Simulation summary

Task: estimate the harmonic transition-state theory on optB88-vdW//rev-vdW-DF2 result for the reaction Ru(C2H5)Cp(CO)2* → Ru(cyclo[CCHCHCHCH])(C2H5)(CO)2* + H* on Ru(0001) (remark: the same calculation in rev-vdW-DF2 missed its lab check on barriers; a ligand is bound by another atom than usual).
Answer: log10(k_rev/s⁻¹) at 300 °C, per site at unit coverages -2.7